First-principles data

Task: estimate the r²SCAN result for an O atom (bonded to 2 Ga and 1 Zn; 3.09 Å from the defect) at interstitial H (charge +1; as a hydroxyl; nearest metals Zn at 2.3 Å, Zn at 2.4 Å, Ga at 2.5 Å, Ga at 2.8 Å and In at 3.2 Å) in amorphous phase of InGaZnO4 (270 K/ps quench) (remark: not checked against measurements; a learned potential made the glass; without the cell's charged background, about 0.2 eV higher per unit of positive charge; with the core hole its sign may differ).
Answer: initial-state O 1s core-level binding energy shift relative to the O average in the defect-free film 0.33 eV and O 1s BE shift (initial state only, same atom, defective minus pristine) -0.12 eV